Calculated properties

Within r²SCAN, IrAl (CsCl prototype), Σ5 (310)[001] symmetric tilt GB, Sn on Ir site (solute concentration at the boundary of 1 atom/0.85 nm²) (remark: not checked against measurements) is found to have a segregation energy from a substitutional site in bulk IrAl (negative if bound) (most stable site) of -2.91 eV.